Simulation summary

PBE+D3 run on willemite-II Si3N4 in I-43d, Se substituting for N, 1 in 16 (remark: doubtful) finished: net spin magnetisation per cell = 0.481 Bohr magnetons, highest spin moment of any atom = 0.123 Bohr magnetons
HSE06 run on Mo3WS4Te4 in P3m1, No. 156, Re substituting for Mo (ReMo) (site 1 of 3), 1 out of 9 (remark: doubtful) finished: net spin magnetisation per cell = 1.013 Bohr magnetons
PBEsol run on hexagonal GeO2, neutral missing Ge atom (VGe), supercell size: 27 atoms finished: net spin magnetisation per cell = 4 Bohr magnetons, highest spin moment of any atom = 0.837 Bohr magnetons
PBEsol run on ZnMg5O6 in C2/m, No. 12, neutral missing Mg atom (VMg) (site 1 of 3), supercell size: 24 atoms finished: net spin magnetisation per cell = 1.999 Bohr magnetons, highest spin moment of any atom = 0.235 Bohr magnetons
r2SCAN run on GaAl5N6 in R3, Mg substituting for Al (site 3 of 3), 1 in 20 finished: net spin magnetisation per cell = 0.931 Bohr magnetons, highest spin moment of any atom = 0.094 Bohr magnetons
HSE06 run on Mn2BiSbO6 in R3, No. 146, Pt substituting for Mn (PtMn) (site 1 of 2), 1 out of 6 finished: net spin magnetisation per cell = 21 Bohr magnetons, highest spin moment of any atom = 4.380 Bohr magnetons
HSE06 run on SrBaS2O6 in Pm, No. 6, Bi substituting for S (BiS) (site 2 of 2), 25% Bi-doped (remark: doubtful) finished: net spin magnetisation per cell = 0.000 Bohr magnetons, highest spin moment of any atom = 0.000 Bohr magnetons
PBE+D4 run on ε-InSe in P-6m2, neutral In-on-Se antisite (site 1 of 2), under -2% of biaxial strain in the (0001) plane, 32-atom cell (remark: doubtful: the moment doesn't fit the electron count, so bands are partly filled on this k-mesh) finished: net spin magnetisation per cell = 0.556 Bohr magnetons, highest spin moment of any atom = 0.146 Bohr magnetons
PBEsol run on VLiO3 in R-3, No. 148, Pb substituting for Li (Pb(Li)), 25% Pb-doped finished: net spin magnetisation per cell = 1 Bohr magnetons, highest spin moment of any atom = 0.367 Bohr magnetons
PBE run on Al2Ga5P2As5 in Cm, No. 8, neutral missing As atom (VAs) (site 4 of 5), supercell size: 42 atoms (remark: doubtful) finished: net spin magnetisation per cell = 0.333 Bohr magnetons, highest spin moment of any atom = 0.042 Bohr magnetons
r2SCAN+rVV10 run on Mg7ZnS8 in Cmmm, Ag substituting for Mg (site 1 of 4), 1 in 21 finished: net spin magnetisation per cell = 1 Bohr magnetons, highest spin moment of any atom = 0.252 Bohr magnetons
LDA run on zinc-blende CdO, neutral missing Cd atom (VCd), supercell size: 32 atoms finished: net spin magnetisation per cell = 1.996 Bohr magnetons, highest spin moment of any atom = 0.301 Bohr magnetons
PBE+D3(BJ) run on Ge3N4 in P31c, neutral N vacancy (site 2 of 4), 28-atom cell (remark: doubtful: the moment doesn't fit the electron count, so bands are partly filled on this k-mesh) finished: net spin magnetisation per cell = 0.530 Bohr magnetons, highest spin moment of any atom = 0.091 Bohr magnetons
PBE0 run on Ti3SrBa2O9 in P4mm, No. 99, Ga substituting for Ti (GaTi) (site 3 of 3), 1 out of 6 (remark: doubtful) finished: net spin magnetisation per cell = 0.000 Bohr magnetons, highest spin moment of any atom = 0.071 Bohr magnetons
LDA run on Bi2Te2Se, neutral Bi-on-Te antisite defect (BiTe) in a sheet, supercell of 35 atoms at an in-plane biaxial strain of -1% (remark: doubtful: the moment doesn't fit the electron count, so bands are partly filled on this k-mesh) finished: net spin magnetisation per cell = 0.866 Bohr magnetons, highest spin moment of any atom = 0.182 Bohr magnetons
PBE run on NbMnLiO4 in P4_322, No. 95, neutral missing Li atom (VLi), supercell size: 28 atoms finished: net spin magnetisation per cell = 19 Bohr magnetons, highest spin moment of any atom = 4.256 Bohr magnetons